Simulation summary

At the PBEsol level, the band of the C-C stretch of CH bonded to two C and Hf (mixed with the bend of CH bonded to two C and Hf; the 2nd highest in wavenumber of 3 such; 5 modes per cell) at the reacting site after the step Si-H* + Hf(MeCp)2Me(OMe) → Si-Hf(MeCp)2(OMe)* + CH4 on Si(100)-(2×1), with one H on each dimer atom (1.2 nm² cell) (remark: the product may have lower forms) shows a mean length of the bonds involved in the stretch of 1.419 angstrom.

At the rev-vdW-DF2 level, CuO(cod)* → CuO* + cod* on the Cu(111) surface (cod: 1,5-cyclooctadiene) (remark: this method missed its lab check; the saddle has no imaginary mode on a rigid slab) shows an E_TS − E_IS, with the adsorbed reactant as initial state of 1.14 eV.

At the binary-encounter-Bethe (BEB) theory on G0W0 levels//ωB97X-D3(BJ) level, gaseous AsMe2(tBu) (name: (tert-butyl)dimethylarsine) (remark: this method missed its lab check) shows a maximum total electron-impact ionization cross section of 22.9 Å².

At the optB88-vdW//rev-vdW-DF2 level, Al(C2H5)2Cl on Al/Ir-terminated IrAl(110) (remark: the same calculation in rev-vdW-DF2 missed its lab check on binding energies) shows a harmonic-oscillator adsorption free energy at 10 Pa, 400 °C of -0.03 eV.

According to harmonic transition-state theory on rev-vdW-DF2, the reaction SiH4* + Cl* → SiH3* + HCl* on Si-terminated Mo5Si3(110) (remark: this method missed its lab check on barriers; only an estimate, as no saddle converged) has a log10 of the forward rate constant in s⁻¹ at 200 °C, per site at unit coverages of -7.3, a log10 of the forward rate constant in s⁻¹ at 300 °C, per site at unit coverages of -3.7, a log10 of the forward rate constant in s⁻¹ at 400 °C, per site at unit coverages of -1.2 and a log10(k_rev/s⁻¹) at 300 °C, per site at unit coverages of 4.9.

According to RPBE, the oxygen monovacancy in the near-interface region of HfO2/SiO2 on (001) Si0.75Ge0.25 under Si-matched in-plane strain (2.6 Å into the amorphous SiO2 from interface 1, the upper (001) face of Si0.75Ge0.25 against SiO2, total charge 0, reaction: among the atoms of Si-Si + HF, a step that breaks F-H and forms Hf-O, O-Hf, Si-H and Si-F) (remark: one path at one site in one model; the reactants have a lower arrangement; not checked against measurements) has an energy of the reaction-path starting point relative to the neutral site and HF at infinite separation of 0.93 eV.

At the rev-vdW-DF2//r²SCAN+rVV10 level, the reaction O-SbCl2* + H2S → O-SbCl(SH)* + HCl (co-reactant's ligand exchange; following O-H* + SbCl3 → O-SbCl2* + HCl; the grafted Sb is bonded to one O of the surface) on α-cristobalite SiO2(101) with 4.9 single silanols per nm² (1.63 nm² cell) (remark: not checked against measurements) shows a pre-reaction adsorption energy, negative when bound of -0.44 eV, an energy of reaction between isolated reactants and isolated products of 0.30 eV, a reaction energy ΔE, separated reactants → separated products, at the most favorable site found of 0.19 eV, an energy change from separated reactants to products still adsorbed on the surface of 0.00 eV and a desorption energy of the gas-phase product of 0.31 eV.

At the HSE06 level, N diffusing interstitially in cassiterite (SnO2) (path: the lowest for long-range travel along one line, charge +1) (remark: a change of spin could lower the barrier; a rival form or path lies close; the supercell may bias an open shell's anisotropy; not checked against measurements) shows a rate of change of the diffusion barrier with equibiaxial tensile strain in the (001) plane of 3 meV/%, a (∂E_m/∂ε)_min over orientations, uniaxial stress along [100], tension positive of -12 meV/% and a maximum strain derivative of the migration barrier over orientations, uniaxial stress along [100] (tensile strain positive) of 14 meV/%.

According to r²SCAN, an O atom (bonded to 3 In at 2.07 to 2.11 Å) in indium gallium oxide (amorphous, 2 In per 1 Ga) (defect-free, quenched sample 6) (remark: such values missed their lab check; a learned potential made the glass) has a ¹⁷O QCC (C_Q) of 2.81 MHz and a η_Q of 0.49.

According to RPBE, adsorbed Pd cluster of size n = 6 on Ir(111) (unreacted with the surface) (remark: the same calculation in r2SCAN+rVV10 missed its lab check; a larger cell may hold a lower, longer shape) has a flat-lying to heaped or upright conversion energy of 1.01 eV.

At the LAK on r²SCAN geometries level, an H atom (neighbours Zn at 1.85 Å (which has 3 O), Zn at 1.88 Å (3 O), In at 2.04 Å (5 O); nearest O at 2.93 and 2.98 Å) at an O vacancy holding one H (charge +1; as H on metal; the missing O was bonded to 1 In and 2 Zn; nearest metals Zn at 1.9 Å, Zn at 2.0 Å, In at 2.1 Å, In at 3.3 Å and Ga at 3.4 Å) in amorphous multicomponent oxide with In, Ga and Zn cations in a mole ratio of 3:1:2 (remark: such values missed their lab check, which had only other elements; a learned potential made the glass) shows a ²H QCC (C_Q) of -0.031 MHz and a η_Q of 0.53.

At the HSE06-D3(BJ)//r²SCAN+rVV10 level, the etch step *AlF2 + *O + HF(g) + HF(g) → *AlF2-F + *O-H + HF(g) (HF splitting its H-F bond over AlF2 and O, with a second HF as the proton's relay) on fluorinated alpha-phase Al2O3(0001) carrying 5.1 on-top F and 5.1 bridging F per nm² (1.37 nm² cell) (remark: not checked against measurements; other bonds change too; the product isn't quite the equation's) shows an E(separated products) − E(separated reactants) of -0.28 eV and a relative energy of the adsorbed product state (separated reactants = 0) of -0.82 eV.

According to r²SCAN on HSE06 geometries, an Ag-on-Ga substitution (Ag_Ga) in alpha-GaN (charge -1, spin 1/2, about C3v symmetry, nucleus: N with 3 Ga at 1.88 to 1.90 Å and 1 Ag at 2.20 Å, 3.53 Å from the atom with the most spin, mean of 3 alike) (remark: in a test radical the isotropic part was over 25% off the all-electron value) has an isotropic ¹⁴N hfcc of 5.11 MHz and a ¹⁴N anisotropic hyperfine constant b (A∥ = a + 2b) of 3.56 MHz.

According to r²SCAN on r²SCAN+rVV10 geometries, 2H-WSe2 (P63/mmc) substitutionally doped with bromine to 5.0×10²⁰ cm⁻³ (1.56% of the selenium sites) (bulk layered crystal, periodic array of neutral dopants, at the undoped r2SCAN+rVV10 lattice, no spin-orbit coupling) (remark: the same calculation in HSE06 missed its lab check; the mass is rough, as the band is strongly mixed) has an electron optical mass of 0.610 m_0 and a ħω_p of 1.07 eV.

At the rev-vdW-DF2 level, subsurface F interstitial at the Sc-terminated ScSi(010) surface (axes c < a < b, the most weakly bound atom of an adsorbed layer of 5.2 F atoms/nm² (3 per cell), with the others left on the surface, most stable site up to 2.15 Å deep) shows a lowest of three vibrational eigenfrequencies with only the F atom free to move of 195 cm⁻¹, a middle of the three vibrational frequencies of F (host atoms fixed) of 320 cm⁻¹ and a F vib. freq. (fixed host, max. of 3 modes) of 384 cm⁻¹.

According to PBEsol on HSE06 geometries, a La-on-Hf substitution (La_Hf) in HfO2 [Pca21] (charge +1, spin 1, about C1 symmetry, nucleus: O with 1 O at 2.08 Å, 2 Hf at 2.10 to 2.11 Å and 1 La at 2.31 Å, 5.23 Å from the atom with the most spin) (remark: a lower, rearranged state exists; the defect's images may have set the spin's place; the electron may be partly the host's own) has a ¹⁷O hyperfine coupling (A_xx + A_yy + A_zz)/3 of -17.9 MHz, an axial component of the ¹⁷O hyperfine tensor, (A∥ − A_iso)/2 of -34.8 MHz, a nuclear quadrupole coupling constant of ¹⁷O of -6.62 MHz and a spin density integrated over the atom's Voronoi cell of 0.436 electrons.